DFT results

At the hybrid DFT (HSE06) level, a neutral C interstitial defect (C(i)) in BiCu6O8 in Fm-3m, no. 225 (pure-element reservoirs, 30-atom supercell) (remark: doubtful: it includes the strain energy of another functional's geometry) shows a defect formation energy of -0.43 eV.
At the DFT (PBEsol) level, a substitutional La impurity at the Ba site (La(Ba)) in monoclinic BiBaO3 in C2/m, no. 12 (1 of 6 replaced) shows a DOS within ~0.4 eV of EF of 0.118 states/eV per atom.
At the hybrid DFT (HSE06) level, RbBrF2(11-20) in R-3m, no. 166 (film thickness 4.6 Å) shows a mean nearest-neighbor separation of 2.140 Å, a slab thickness between the outermost nuclei of 2.542 Å and a minimum atomic pair distance r_min of 1.954 Å.
According to hybrid DFT (HSE06), the (001) surface of Na2Cu2ZrS4 in C2/m (6.5 Å film) has a mean nearest-neighbor separation of 2.450 Å, a slab thickness between the outermost nuclei of 4.781 Å and a minimum atomic pair distance r_min of 2.293 Å.
At the DFT (PBEsol) level, RhKTe2(11-20) in R3m, no. 160 (film thickness 4.1 Å) shows a surface formation energy of 0.52 J/m2.
According to hybrid DFT (HSE06), CeOBiS2 in P4/nmm, no. 129 (remark: doubtful: it includes the strain energy of another functional's geometry) has a formation energy from the elements of -1.92 eV atom⁻¹.
According to SCAN+rVV10, Al3PtRu2(101) in P4/mmm, no. 123 (film thickness 11.4 Å) has a work function φ of 4.06 eV.
At the r2SCAN+D4 level, a substitutional Hg impurity at the Ga site (Hg(Ga)) in ordered In0.5Ga0.5S in I4/mcm, no. 140 (1 of 8 replaced) shows a DOS within ~0.4 eV of EF of 0.184 states/eV per atom.
At the DFT (PBEsol) level, Zn substituting for Fe in calcite-type FeBO3 in R-3c (1 in 8) shows a cell spin magnetic moment of 3.999 μB and a highest spin magnetic moment among all atomic sites of 3.773 μB.
According to SevenNet-l3i5 (machine-learned potential), Al5Ni2CoRu2 in P4/mmm, no. 123 (remark: without LO-TO splitting) has a top zone-centre optical mode of 406 cm-1.
According to DFT (PBEsol), a substitutional Co impurity at the Ru site (Co(Ru)) in Ru4BaSb12 in Im-3, no. 204 (1 of 8 replaced) has a DOS within ~0.4 eV of EF of 0.538 states/eV per atom.
According to r2SCAN+D3(BJ), ZnTiMg(100) in P4/nmm, no. 129 (film thickness 7.9 Å) has a surface formation energy of 1.72 J/m2.
According to PET-OMAD-S (machine-learned potential), a neutral Ta vacancy (site 1 of 5) in Ta5C2N3 in Cm (30-atom cell, from the pure elements) has a defect formation energy of 4.67 eV.
According to rev-vdW-DF2, Nb2CSe2 in R-3m, no. 166 has a calculated band gap of 0.00 eV.
According to r2SCAN+D3(BJ), a substitutional Ba impurity at the Sr site (Ba(Sr)) (site 3 of 3) in Ru2CaSr3O9 in P2_1/c, no. 14 (1 of 12 replaced) (remark: not the ground state) has a cell spin magnetic moment of 24 μB and a highest spin magnetic moment among all atomic sites of 1.697 μB.
According to BEEF-vdW, ZrIn2F6(010) in C2/m, no. 12 (film thickness 7.7 Å) has a calculated min. direct gap of 3.757 eV.